Simulation summary

r2SCAN run on amorphous W61Co39 (remark: a learned potential made the glass; some cells are partly ordered) finished: harmonic vibrational heat capacity per unit mass at 100 K = 0.121 J/(g K), harmonic vibrational heat capacity per unit mass at 150 K = 0.150 J/(g K), harmonic vibrational heat capacity per unit mass at 200 K = 0.163 J/(g K), harmonic vibrational heat capacity per unit mass at 250 K = 0.170 J/(g K), harmonic vibrational heat capacity per unit mass at room temperature = 0.174 J/(g K), harmonic vibrational heat capacity per unit mass at 400 K = 0.178 J/(g K)
r2SCAN+rVV10 run on Ge0.19Te0.12Se0.47S0.22 glass (remark: a learned potential made the glass) finished: harmonic vibrational heat capacity per unit mass at 100 K = 0.221 J/(g K), harmonic vibrational heat capacity per unit mass at 150 K = 0.268 J/(g K), harmonic vibrational heat capacity per unit mass at 200 K = 0.293 J/(g K), harmonic vibrational heat capacity per unit mass at 250 K = 0.308 J/(g K), harmonic vibrational heat capacity per unit mass at room temperature = 0.317 J/(g K), harmonic vibrational heat capacity per unit mass at 400 K = 0.326 J/(g K)
r2SCAN+rVV10 run on 26.7Nb2O5–26La2O3–47.3ZrO2 glass (mol%) (remark: a learned potential made the glass) finished: harmonic vibrational heat capacity per unit mass at 100 K = 0.182 J/(g K), harmonic vibrational heat capacity per unit mass at 150 K = 0.269 J/(g K), harmonic vibrational heat capacity per unit mass at 200 K = 0.334 J/(g K), harmonic vibrational heat capacity per unit mass at 250 K = 0.381 J/(g K), harmonic vibrational heat capacity per unit mass at room temperature = 0.415 J/(g K), harmonic vibrational heat capacity per unit mass at 400 K = 0.458 J/(g K)
r2SCAN run on Cr–Al–C glass (50 at.% Cr, 25 at.% Al and 25 at.% C) (remark: a learned potential made the glass) finished: harmonic vibrational heat capacity per unit mass at 500 K = 0.637 J/(g K), harmonic vibrational heat capacity per unit mass at 600 K = 0.654 J/(g K)
r2SCAN+rVV10 run on Nb0.62Ti0.2Si0.07Te0.11O2.31 glass (remark: a learned potential made the glass) finished: harmonic vibrational heat capacity per unit mass at 100 K = 0.206 J/(g K), harmonic vibrational heat capacity per unit mass at 150 K = 0.311 J/(g K), harmonic vibrational heat capacity per unit mass at 200 K = 0.393 J/(g K), harmonic vibrational heat capacity per unit mass at 250 K = 0.455 J/(g K), harmonic vibrational heat capacity per unit mass at room temperature = 0.501 J/(g K), harmonic vibrational heat capacity per unit mass at 400 K = 0.563 J/(g K)
r2SCAN+rVV10 run on Ge0.27As0.38Se0.35 glass (remark: a learned potential made the glass) finished: harmonic vibrational heat capacity per unit mass at 100 K = 0.220 J/(g K), harmonic vibrational heat capacity per unit mass at 150 K = 0.268 J/(g K), harmonic vibrational heat capacity per unit mass at 200 K = 0.291 J/(g K), harmonic vibrational heat capacity per unit mass at 250 K = 0.304 J/(g K), harmonic vibrational heat capacity per unit mass at room temperature = 0.311 J/(g K), harmonic vibrational heat capacity per unit mass at 400 K = 0.319 J/(g K)
r2SCAN+rVV10 run on Ge0.34Te0.42Se0.24 glass (remark: a learned potential made the glass) finished: harmonic vibrational heat capacity per unit mass at 500 K = 0.253 J/(g K), harmonic vibrational heat capacity per unit mass at 600 K = 0.254 J/(g K)
r2SCAN+rVV10 run on Al0.79Ti0.14La0.07O1.57 glass (remark: a learned potential made the glass) finished: harmonic vibrational heat capacity per unit mass at 500 K = 0.863 J/(g K), harmonic vibrational heat capacity per unit mass at 600 K = 0.906 J/(g K)